Simulation summary

[RPBE on rescaled PBEsol geometries] cubic Mo [Im-3m], step along [1-10] on the (110) surface, no reconstruction, monolayer-high (remark: not checked against measurements; not resolved from the numerical error): step-step repulsion coefficient A (in an energy per length of A/w² for terraces of width w) = -346 meV Å